First-principles data

| compound | space group | case | theory | result |
|---|---|---|---|---|
| AlCsSe2 | C2/c, No. 15 | - | r2SCAN+rVV10 | maximum zone-center phonon frequency without the nonanalytic correction 443 cm-1; wavenumber of the most intense Raman band in the 120–400 cm⁻¹ region 214 cm-1; differential Raman cross-section per unit volume of the most intense peak between 120 and 400 cm⁻¹ 379.0 10⁻⁹ per cm and steradian; combined scattering efficiency of all Raman peaks from 120 to 400 cm⁻¹ (longitudinal optical phonons omitted) 440.5 10⁻⁹ per cm and steradian; area of the dominant Raman band in the 120–400 cm⁻¹ window normalised to the whole-spectrum area 47 % |
| ScAgTe2 | R-3m, No. 166 | temperature: 600, bands: hse06, carriers: electrons, doping: 19 | strained cells' stresses (r2SCAN+rVV10) | input longitudinal modulus for the AMSET calculation 85 GPa |
| GaInF4 | Cmcm, No. 63 | - | r2SCAN meta-GGA | cell volume per atom 15.8 A^3/atom |
| WS4 | Pmmm, No. 47 | - | HSE06 hybrid DFT | calculated E_gap 1.06 eV |
| RhRuLi4Si3 | P3m1, No. 156 | - | r2SCAN meta-GGA | ΔE_f -0.40 eV atom⁻¹ |
| AgH3F4 | R-3, No. 148 | - | r2SCAN+D4, averaged at 300 K | mean hole effective mass m_h* 16.23 m_e |
| CdPbS2 | R-3m, No. 166 | - | DFT (PBEsol) | high-frequency relative permittivity 12.83; frequency of the lowest-lying optic mode at the zone centre 66 cm-1; maximum phonon frequency ω_max at Γ (with NAC) 251 cm-1; negative-permittivity bandwidth in the 30–330 cm⁻¹ range 101 cm-1; lowest polar phonon frequency 66 cm-1 |
| AuICl2 | R3m, No. 160 | element: Cl | r2SCAN+D4 | principal component of the electric field gradient at the chlorine nucleus 28.03 10²¹ V/m²; EFG asymmetry parameter η at Cl 0.32; magnitude of the quadrupole coupling constant (QCC) of ³⁵Cl 55.36 MHz; ³⁵Cl NQR frequency 28.17 MHz |
| RhSc3O6 | R3, No. 146 | - | r2SCAN+rVV10 | theoretical density 4.89 g/cc; energy above the convex hull of competing phases 54 meV/atom; cohesion energy 6.67 eV atom⁻¹ |
| TaPd2 | Immm | - | DFT (PBEsol) | magnetization M 0.00 Bohr magnetons per atom |
| Th2PbON | I-4m2, No. 119 | - | r2SCAN meta-GGA | ΔE_f -2.22 eV atom⁻¹ |
| AuSiBi | P213, No. 198 | - | HSE06, intrinsic part, bands filled at 300 K | spin Hall conductivity (HSE06) 322 ħ/e S/cm; collinear spin Hall conductivity from HSE06 with spins parallel to the spin current 147 ħ/e S/cm |
| Ru2CsSb2 | I4/mmm, No. 139 | - | r2SCAN, from the optical spectrum | intraband plasma energy ħω_p 2.81 eV |
| MgZnO2 | I41/amd | - | r2SCAN, averaged at 300 K | mean hole effective mass m_h* 0.957 m_e |
| ZrICl | C2/m, No. 12 | - | r2SCAN+rVV10, averaged at 300 K | mean hole effective mass m_h* 1.19 m_e |
| CdCaF4 | R-3m, No. 166 | - | HSE06 hybrid DFT | calculated min. direct gap 6.48 eV |